compound & space group & functional & result \\
\hline
GeLa & Cmcm & DFT (r2SCAN) & number of electrons in occupied 5d states per La atom 2.2; band center ε_5d − EF of occupied La states -1.91 eV; number of electrons in occupied 4f states per La atom 0.1; band center ε_4f − EF of occupied La states -1.51 eV; number of electrons in occupied 4s states per Ge atom 1.3; band center ε_4s − EF of occupied Ge states -8.26 eV \\
Cl5Hg2K & Cmcm & r²SCAN+rVV10 & number of electrons in occupied 3p states per K atom 6.0; centroid of the occupied K 3p PDOS (E_VBM = 0) -11.85 eV; number of electrons in occupied 5d states per Hg atom 10; centroid of the occupied Hg 5d PDOS (E_VBM = 0) -5.30 eV; number of electrons in occupied 3p states per Cl atom 5.6; centroid of the occupied Cl 3p PDOS (E_VBM = 0) -1.64 eV \\
Al3Ge2Hf3Ir & P-62m & DFT (r2SCAN) & number of electrons in occupied 5d states per Hf atom 3.1; band center ε_5d − EF of occupied Hf states -2.95 eV; number of electrons in occupied 5d states per Ir atom 8.1; band center ε_5d − EF of occupied Ir states -4.01 eV; number of electrons in occupied 3p states per Al atom 2.2; band center ε_3p − EF of occupied Al states -4.62 eV \\
Ac3Mg2O9Ta & P-3m1 & DFT (r2SCAN) & number of electrons in occupied 6d states per Ac atom 1.1; centroid of the occupied Ac 6d PDOS (E_VBM = 0) -2.65 eV; number of electrons in occupied 5f states per Ac atom 0.4; centroid of the occupied Ac 5f PDOS (E_VBM = 0) -2.20 eV; number of electrons in occupied 5d states per Ta atom 2.3; centroid of the occupied Ta 5d PDOS (E_VBM = 0) -4.20 eV \\
Li2Fe3PtO8 & R-3m & r²SCAN+U & number of electrons in occupied 3d states per Fe atom 5.6; band center ε_3d − EF of occupied Fe states -6.14 eV; number of electrons in occupied 5d states per Pt atom 7.5; band center ε_5d − EF of occupied Pt states -3.94 eV; number of electrons in occupied 2p states per O atom 5.1; band center ε_2p − EF of occupied O states -3.32 eV \\
Au5Ga3Y2 & Cmc2_1 & DFT (r2SCAN) & number of electrons in occupied 4p states per Ga atom 2.5; band center ε_4p − EF of occupied Ga states -3.37 eV \\
Al2H4O9Si2 & Cc & r²SCAN+rVV10 & number of electrons in occupied 2p states per O atom 5.1; centroid of the occupied O 2p PDOS (E_VBM = 0) -2.90 eV \\
Rb2ReOCl5 & I4mm & r²SCAN+rVV10 & number of electrons in occupied 4p states per Rb atom 6.0; centroid of the occupied Rb 4p PDOS (E_VBM = 0) -10.43 eV; number of electrons in occupied 5d states per Re atom 4.7; centroid of the occupied Re 5d PDOS (E_VBM = 0) -4.34 eV; number of electrons in occupied 2p states per O atom 4.5; centroid of the occupied O 2p PDOS (E_VBM = 0) -5.74 eV \\
BaCl6LiY & P-31c & r²SCAN+rVV10 & number of electrons in occupied 5p states per Ba atom 6.0; centroid of the occupied Ba 5p PDOS (E_VBM = 0) -10.30 eV; number of electrons in occupied 4d states per Y atom 1.6; number of electrons in occupied 3p states per Cl atom 5.6; centroid of the occupied Cl 3p PDOS (E_VBM = 0) -0.96 eV \\
CuInNi2 & Pmmn & DFT (r2SCAN) & number of electrons in occupied 5p states per In atom 2.6; band center ε_5p − EF of occupied In states -3.80 eV \\
thortveitite-type Ge2In2O7 & C2/m & DFT (r2SCAN) & number of electrons in occupied 5s states per In atom 0.5; centroid of the occupied In 5s PDOS (E_VBM = 0) -4.74 eV; number of electrons in occupied 5p states per In atom 0.7; centroid of the occupied In 5p PDOS (E_VBM = 0) -2.89 eV; number of electrons in occupied 4s states per Ge atom 0.5; centroid of the occupied Ge 4s PDOS (E_VBM = 0) -6.93 eV \\
ordered CoSn0.5Ge0.5 & P2_1/c & DFT (r2SCAN) & number of electrons in occupied 4s states per Ge atom 1.5; band center ε_4s − EF of occupied Ge states -8.96 eV; number of electrons in occupied 4p states per Ge atom 2.9; band center ε_4p − EF of occupied Ge states -3.63 eV \\
As2Cr3Fe3Si & P-62m & DFT (r2SCAN) & number of electrons in occupied 3d states per Cr atom 5.1; band center ε_3d − EF of occupied Cr states -2.12 eV; number of electrons in occupied 3d states per Fe atom 6.9; band center ε_3d − EF of occupied Fe states -2.53 eV; number of electrons in occupied 3p states per Si atom 3.1; band center ε_3p − EF of occupied Si states -4.39 eV \\
La3O6Rh & R-3 & DFT (r2SCAN) & number of electrons in occupied 5d states per La atom 1.2; centroid of the occupied La 5d PDOS (E_VBM = 0) -3.60 eV; number of electrons in occupied 4f states per La atom 0.2; centroid of the occupied La 4f PDOS (E_VBM = 0) -2.62 eV; number of electrons in occupied 4d states per Rh atom 7.3; centroid of the occupied Rh 4d PDOS (E_VBM = 0) -2.45 eV \\
C15H15ClF3NO3S & P-1 & r²SCAN+rVV10 & number of electrons in occupied 2p states per F atom 5.2; centroid of the occupied F 2p PDOS (E_VBM = 0) -6.27 eV \\
CsTbS2 & P63/mmc & r²SCAN+rVV10 & number of electrons in occupied 5p states per Cs atom 5.9; centroid of the occupied Cs 5p PDOS (E_VBM = 0) -7.89 eV; number of electrons in occupied 5d states per Tb atom 1.8; number of electrons in occupied 3p states per S atom 4.9; centroid of the occupied S 3p PDOS (E_VBM = 0) -1.32 eV \\